W3Te2Se4 (C2/c) was studied in r2SCAN+rVV10, where its shear modulus equals 33 GPa and its Young's modulus equals 80 GPa.
Within r2SCAN, Ni$_{3}$Pt$_{2}$Ga$_{10}$ (I4/mmm, No. 139) is found to have a shear modulus of 44 GPa and a Young's modulus of 119 GPa.
W$_{2}$Pt$_{2}$C (P6$_{3}$/mmc, No. 194) was studied in r2SCAN, where its shear modulus equals 112 GPa and its Young's modulus equals 299 GPa.
Within r2SCAN, In$_{2}$GaAlAs$_{4}$ (P222$_{1}$, No. 17) is found to have a shear modulus of 37 GPa and a Young's modulus of 93 GPa.
Within r2SCAN+rVV10, NaRhSeS (R3m) is found to have a shear modulus of 36 GPa and a Young's modulus of 92 GPa.
Within r2SCAN, Cu$_{5}$Sn$_{4}$ (C2/m, No. 12) is found to have a shear modulus of 41 GPa and a Young's modulus of 107 GPa.
Within r2SCAN, La$_{2}$SeS$_{2}$ (Pnma, No. 62) is found to have a shear modulus of 35 GPa and a Young's modulus of 90 GPa.
Bi$_{3}$GeVMoO$_{12}$ (Fdd2, No. 43) was studied in r2SCAN, where its shear modulus equals 31 GPa and its Young's modulus equals 85 GPa.
Within r2SCAN+rVV10, CsZn4As3 (cesium zinc arsenide) (P4/mmm, #123) is found to have a shear modulus of 26 GPa and a Young's modulus of 64 GPa.
Within r2SCAN, Li$_{7}$Sr$_{4}$CuSi$_{4}$O$_{16}$ (P-4, No. 81) is found to have a shear modulus of 51 GPa and a Young's modulus of 131 GPa.
Within r2SCAN+U+rVV10, Cu$_{2}$In$_{2}$O$_{5}$ (Pna2$_{1}$, No. 33) is found to have a shear modulus of 59 GPa and a Young's modulus of 156 GPa.
Pt$_{3}$Ge (R-3, No. 148) was studied in r2SCAN, where its shear modulus equals 46 GPa and its Young's modulus equals 129 GPa.
(N$_{2}$O)(PF$_{5}$)$_{7}$ (P3m1, No. 156) was studied in r2SCAN+rVV10, where its shear modulus equals 6 GPa and its Young's modulus equals 15 GPa.
Within r2SCAN, MgGa2SiP4 (Pmn21) is found to have a shear modulus of 46 GPa and a Young's modulus of 116 GPa.
Within r2SCAN+rVV10, Y$_{4}$PbSb$_{3}$ (I4/mmm, No. 139) is found to have a shear modulus of 31 GPa and a Young's modulus of 80 GPa.
ReCoB$_{4}$ (Pmma, No. 51) was studied in PBEsol, where its shear modulus equals 204 GPa and its Young's modulus equals 503 GPa.
Within r2SCAN, Hf$_{15}$SnGe$_{16}$ (Cm, No. 8) is found to have a shear modulus of 50 GPa and a Young's modulus of 133 GPa.
NaPd4Si4 (I422) was studied in r2SCAN, where its shear modulus equals 40 GPa and its Young's modulus equals 108 GPa.
LaPd$_{2}$Ge (Pnma, No. 62) was studied in r2SCAN, where its shear modulus equals 30 GPa and its Young's modulus equals 83 GPa.
Within r2SCAN+rVV10, Ga$_{4}$GeSb$_{2}$Se (I-42m, No. 121) is found to have a shear modulus of 35 GPa and a Young's modulus of 87 GPa.
Within r2SCAN, BaWS$_{4}$ (P2$_{1}$/c, No. 14) is found to have a shear modulus of 7 GPa and a Young's modulus of 19 GPa.
Na$_{2}$Fe$_{3}$O$_{6}$ (C2/m, No. 12) was studied in r2SCAN+U+rVV10, where its shear modulus equals 57 GPa and its Young's modulus equals 144 GPa.
Within r2SCAN, Ca$_{2}$CoFeO$_{5}$ (Ima2, No. 46) is found to have a shear modulus of 60 GPa and a Young's modulus of 157 GPa.
SrLa$_{3}$Al$_{4}$O$_{12}$ (P4/mmm, No. 123) was studied in r2SCAN, where its shear modulus equals 111 GPa and its Young's modulus equals 280 GPa.